First-principles data

strontium–tin neutral-atom pair in isolation, head-on impact, CM-frame energies, lowest electronic state obtained
functional: scalar-relativistic PBE0
remark: not checked against measurements
minimum internuclear distance at a collision energy of 1 eV: 2.383 angstrom
minimum internuclear distance at a collision energy of 3 eV: 2.175 angstrom
minimum internuclear distance at a collision energy of 10 eV: 1.847 angstrom
minimum internuclear distance at a collision energy of 30 eV: 1.542 angstrom
minimum internuclear distance at a collision energy of 100 eV: 1.214 angstrom
minimum internuclear distance at a collision energy of 300 eV: 0.940 angstrom

lanthanum–thallium neutral-atom pair in isolation, head-on impact, CM-frame energies, lowest electronic state obtained
functional: scalar-relativistic LDA
remark: not checked against measurements; lacks spin-orbit coupling, which matters here
minimum internuclear distance at a collision energy of 1 eV: 2.243 angstrom
minimum internuclear distance at a collision energy of 3 eV: 2.114 angstrom
minimum internuclear distance at a collision energy of 10 eV: 1.885 angstrom
minimum internuclear distance at a collision energy of 30 eV: 1.617 angstrom
minimum internuclear distance at a collision energy of 100 eV: 1.303 angstrom